crystal & space group & case & functional & remark & result \\
\hline
Sn₂IrCa & Cmcm & - & r2SCAN & - & B_0 85 GPa \\
Ru₃MnGe₈ & P4/mmm & - & r2SCAN & - & max. atomic moment 3.40 Bohr magnetons; μ_0M_s 0.00 T; absolute value of the spin polarization at E_F 0.00 %; energetic preference for ferromagnetism over the lowest-lying alternative ordering -73 meV per magnetic atom \\
BaSc₂Se₄O₁₂ & P1̄ & - & HSE06 & - & theoretical E_g (direct) 5.61 eV \\
Sr2Mn2O5 & Pbam & transition: Néel & HSE06 fit to orders & - & MFA antiferromagnetic ordering temperature T_N by total-energy mapping with the HSE06 hybrid functional 430 K; Curie-Weiss temperature from HSE06 energy mapping -67 K; magnon bandwidth W from a fit to HSE06 energies of magnetic configurations 79 meV; magnon velocity from HSE06 energy mapping 14.9 km/s \\
TaNiTe5 & Cmcm & - & r²SCAN+rVV10 & - & E_f -0.33 eV per atom \\
rock-salt BaS & Fm-3m & - & AFQMC on cohesion (against r²SCAN) & - & change in cohesive energy on going from DFT to auxiliary-field QMC -0.03 eV per atom \\
Mo₆BaSe₈ & R3̄ & - & the RPA on formation and cohesion (on r²SCAN's orbitals) & - & E_coh (RPA) 4.75 eV per atom; compound formation energy from RPA total energies -0.828 eV per atom \\
LiYRuH6 & F-43m & - & AFQMC on the volume (against r²SCAN) & - & auxiliary-field quantum Monte Carlo correction to the volume -1.6 % \\
Sc2MoO4(TeO3)2 & P21/c & - & r2SCAN & - & B_0 47 GPa \\
GaCo₄Fe & C2/m & (101) surface & r2SCAN & - & surface energy σ 2.20 J/m2 \\
Na₆OTe₂ & Fm3̄m & - & HSE06 & - & theoretical E_g (direct) 1.68 eV \\
Ca8As5Br & I-4 & light: lamp, lifetime: 1, gap: HSE06, bands: semilocal, shift: -0.47 & AMSET (on r²SCAN's bands) & with an input set by hand & electron mobility (μ_e) of the cell's absorber 10.2 cm² V⁻¹ s⁻¹; hole drift mobility in the PV cell 29.5 cm² V⁻¹ s⁻¹ \\